Calculated properties

Within DFT-PBEsol, randomly distributed O interstitials in Al₃Ni₂ [P-3m1] (6.0 per 100 lattice sites, begun on the site that a DFT search chose) (remark: the interstitials may not be on their most stable site; many interstitials left their starting site; not fully relaxed) is found to have a density of 4.85 g/cm³ and a volume change from the perfect crystal with as many sites (uncertain by 0.5 points or more) of 3.1 %. Within DFT-PBEsol, Si randomly substituted for Os in osmium monosilicide [Pm-3m] (6.1 per 100 lattice sites, or 12% of the Os sites) (remark: many defects may have changed form on relaxing) is found to have a density of 12.7 g/cm³ and a volume change from the perfect crystal with as many sites (uncertain by 0.5 points or more) of 2.3 %. Within r2SCAN+rVV10, Mg-doped wurtzite ZnO with Mg on 16.7% of cation sites ((0001) film at +2% biaxial strain, one quasi-random Zn40Mg8O48 cell) is found to have a density of 5.199 g/cm³, an effective polar phonon frequency (perpendicular to c) of 409 cm-1 and an effective polar phonon frequency (along c) of 368 cm-1. Randomly distributed Si vacancies in nickel monosilicide [Pnma] (12.0 per 100 lattice sites, or 24% of the Si sites) was studied in DFT-PBEsol (remark: the lattice partly rebuilt itself on relaxing; a cell changed shape, which a film might not allow), where its density equals 6.57 g/cm³ and its volume change from the perfect crystal with as many sites (uncertain by 0.5 points or more) equals -14.6 %. Within r2SCAN+rVV10, polar orthorhombic (Pca21) ZrO₂ with Mn on 9.38% of the cation sites and compensating vacancies on 4.69% of the O sites (stress-free, one quasi-random Zr29Mn3O61 cell) (remark: a more distorted form of the stress-free polar phase is lower) is found to have a density of 5.814 g/cm³ and an effective polar phonon frequency of 282 cm-1. Within r2SCAN+rVV10, tetragonal (P42/nmc) ZrO2 with Sb on 6.25% of the cation sites and compensating vacancies on 1.56% of the O sites (stress-free, one quasi-random Zr30Sb2O63 cell) (remark: the tetragonal cell is distorted, and is tetragonal only on average) is found to have a density of 6.082 g/cm³ and an effective polar phonon frequency of 236 cm-1. polar orthorhombic Hf₀.₅Zr₀.₅O₂ with Ti substituting for 6.25% of the cations ((001) film at 0% biaxial strain, one quasi-random Hf15Zr15Ti2O64 cell) was studied in r2SCAN+rVV10, where its density equals 8.070 g/cm³ and its effective polar phonon frequency equals 298 cm-1. Within r2SCAN+rVV10, Hf₀.₅Zr₀.₅O₂:Y,H (P21/c monoclinic) with 3.12% cation-site Y and 1.56% anion-site H (stress-free, one quasi-random Zr16Hf15YO63H cell) is found to have a density of 7.803 g/cm³ and an effective polar phonon frequency of 352 cm-1. Within r2SCAN+rVV10, tetragonal HfO₂ (P42/nmc) (clamped to the polar phase's (101) plane at -1% biaxial strain, in its own lowest orientation) is found to have a density of 10.719 g/cm³ and an effective polar phonon frequency of 172 cm-1. Within r2SCAN+rVV10, wurtzite Al0.67Sc0.33N with B on 8.33% of the cation sites ((0001) film at +2% biaxial strain, one quasi-random Al28Sc16B4N48 cell) is found to have a density of 3.336 g/cm³, an effective polar phonon frequency (perpendicular to c) of 587 cm-1 and an effective polar phonon frequency (along c) of 413 cm-1. Si randomly substituted for Zr in zirconium disilicide [Cmcm] (2.9 per 100 lattice sites, or 9% of the Zr sites) was studied in DFT-PBEsol (remark: many defects may have changed form on relaxing), where its density equals 4.80 g/cm³ and its volume change from the perfect crystal with as many sites (uncertain by 0.5 points or more) equals 0.3 %. Within DFT-PBEsol, B randomly substituted for N in ditantalum nitride [P-3m1] (3.0 per 100 lattice sites, or 9% of the N sites) is found to have a density of 15.7 g/cm³ and a volume change from the perfect crystal with as many sites (uncertain by 0.5 points or more) of 0.7 %. polar orthorhombic (Pca21) ZrO₂ with Pb on 9.38% of the cation sites and compensating vacancies on 4.69% of the O sites (stress-free, one quasi-random Zr29Pb3O61 cell) was studied in r2SCAN+rVV10, where its density equals 6.369 g/cm³ and its effective polar phonon frequency equals 283 cm-1. Within r2SCAN+rVV10, Si-doped wurtzite Al₀.₇₅Sc₀.₂₅N with Si on 12.5% of cation sites and charge-compensating vacancies on 4.17% of cation sites (stress-free, one quasi-random Al28Sc12Si6N48 cell) is found to have a density of 3.343 g/cm³, an effective polar phonon frequency (perpendicular to c) of 613 cm-1 and an effective polar phonon frequency (along c) of 473 cm-1. Within r2SCAN+rVV10, La-doped wurtzite Al₀.₆₇Sc₀.₃₃N with La on 2.08% of cation sites (stress-free, one quasi-random Al31Sc16LaN48 cell) is found to have a density of 3.508 g/cm³, an effective polar phonon frequency (perpendicular to c) of 593 cm-1 and an effective polar phonon frequency (along c) of 476 cm-1. Pca2_1 Hf₀.₅Zr₀.₅O₂:Mg with 3.12% Mg on the cation sublattice and 1.56% compensating plus 3.12% uncompensated V_O on the O sublattice (stress-free, one quasi-random Zr16Hf15MgO61 cell) was studied in r2SCAN+rVV10, where its density equals 8.008 g/cm³ and its effective polar phonon frequency equals 301 cm-1. Within r2SCAN+rVV10, Al,Ti-codoped polar orthorhombic (Pca2_1) HfO₂ with Al on 6.25% and Ti on 3.12% of the cation sites and compensating vacancies on 1.56% of the O sites (stress-free, one quasi-random Hf29Al2TiO63 cell) is found to have a density of 9.956 g/cm³ and an effective polar phonon frequency of 287 cm-1. Within r2SCAN+rVV10, Sb-doped tetragonal (P42/nmc) Hf₀.₅Zr₀.₅O₂ with Sb on 18.8% of cation sites and compensating vacancies on 4.69% of O sites (stress-free, one quasi-random Hf13Zr13Sb6O61 cell) (remark: the tetragonal cell is distorted, and is tetragonal only on average) is found to have a density of 7.892 g/cm³. Within r2SCAN+rVV10, polar orthorhombic (Pca21) Hf₀.₅Zr₀.₅O₂ with Sr on 3.12% of the cation sites and compensating vacancies on 1.56% of the O sites ((111) film at +2% biaxial strain, one quasi-random Zr16Hf15SrO63 cell) is found to have a density of 7.864 g/cm³ and an effective polar phonon frequency of 281 cm-1. Within r2SCAN+rVV10, (Mg, Ge)-codoped w-AlN with Mg on 8.33% and Ge on 8.33% of cation sites (stress-free, one quasi-random Al40Mg4Ge4N48 cell) is found to have a density of 3.493 g/cm³, an effective polar phonon frequency (perpendicular to c) of 654 cm-1 and an effective polar phonon frequency (along c) of 603 cm-1. Within PBEsol on rescaled r2SCAN cells, non-crystalline Ni₅₀Ta₅₀ (without spin) (remark: not checked against measurements; a learned potential made the glass) is found to have a density of 14.09 g/cm³. Gd-doped tetragonal (P42/nmc) ZrO₂ with Gd on 6.25% of cation sites and compensating vacancies on 1.56% of O sites (clamped to the polar phase's (111) plane at +3% biaxial strain, in its own lowest orientation, one quasi-random Zr30Gd2O63 cell) was studied in r2SCAN+rVV10 (remark: the tetragonal cell is distorted, and is tetragonal only on average), where its density equals 6.020 g/cm³ and its effective polar phonon frequency equals 214 cm-1. Within r2SCAN+rVV10, Gd-doped tetragonal (P42/nmc) HfO₂ with Gd on 6.25% of cation sites and compensating vacancies on 1.56% of O sites (clamped to the polar phase's (111) plane at 0% biaxial strain, in its own lowest orientation, one quasi-random Hf30Gd2O63 cell) (remark: the tetragonal cell is distorted, and is tetragonal only on average) is found to have a density of 10.369 g/cm³ and an effective polar phonon frequency of 231 cm-1. P21/c Hf₀.₅Zr₀.₅O₂ with 6.25% of the cations replaced by Gd, charge-balanced by O vacancies at 1.56% site concentration (clamped to the polar phase's (111) plane at +3% biaxial strain, in its own lowest orientation, one quasi-random Hf15Zr15Gd2O63 cell) was studied in r2SCAN+rVV10, where its density equals 8.073 g/cm³ and its effective polar phonon frequency equals 332 cm-1. Within r2SCAN+rVV10, monoclinic (P21/c) HfO2 with Ba on 9.38% of the cation sites and compensating vacancies on 4.69% of the O sites (stress-free, one quasi-random Hf29Ba3O61 cell) is found to have a density of 9.668 g/cm³ and an effective polar phonon frequency of 319 cm-1. (Sr, Ge)-codoped w-GaN with Sr on 16.7% and Ge on 16.7% of cation sites (stress-free, one quasi-random Ga32Sr8Ge8N48 cell) was studied in r2SCAN+rVV10, where its density equals 5.765 g/cm³, its effective polar phonon frequency (perpendicular to c) equals 472 cm-1 and its effective polar phonon frequency (along c) equals 360 cm-1. Within r2SCAN+rVV10, polar orthorhombic HfO₂ with Sn substituting for 6.25% of the cations ((001) film at +2% biaxial strain, one quasi-random Hf30Sn2O64 cell) is found to have a density of 10.060 g/cm³ and an effective polar phonon frequency of 285 cm-1. Within r2SCAN+rVV10, monoclinic (P21/c) ZrO2 with Ca on 3.12% of the cation sites and compensating vacancies on 1.56% of the O sites (clamped to the polar phase's (001) plane at +2% biaxial strain, in its own lowest orientation, one quasi-random Zr31CaO63 cell) is found to have a density of 5.685 g/cm³ and an effective polar phonon frequency of 347 cm-1. Within r2SCAN+rVV10, polar orthorhombic (Pca21) HfO₂ with Co on 6.25% of the cation sites and compensating vacancies on 3.12% of the O sites (stress-free, one quasi-random Hf30Co2O62 cell) is found to have a density of 10.139 g/cm³ and an effective polar phonon frequency of 307 cm-1. Within r2SCAN+rVV10, P21/c Hf₀.₅Zr₀.₅O₂ with 3.12% of the cations replaced by Mg, charge-balanced by O vacancies at 1.56% site concentration (clamped to the polar phase's (001) plane at -2% biaxial strain, in its own lowest orientation, one quasi-random Zr16Hf15MgO63 cell) is found to have a density of 7.984 g/cm³ and an effective polar phonon frequency of 366 cm-1. Within r2SCAN+rVV10, monoclinic (P21/c) Hf0.5Zr0.5O2 with Al on 6.25% of the cation sites and Ta on 6.25% of the cation sites (stress-free, one quasi-random Hf14Zr14Al2Ta2O64 cell) is found to have a density of 7.921 g/cm³ and an effective polar phonon frequency of 345 cm-1. Be-doped wurtzite Zn₀.₆₇Mg₀.₃₃O with Be on 16.7% of cation sites (stress-free, one quasi-random Zn24Mg16Be8O48 cell) was studied in r2SCAN+rVV10, where its density equals 4.502 g/cm³, its effective polar phonon frequency (perpendicular to c) equals 469 cm-1 and its effective polar phonon frequency (along c) equals 432 cm-1.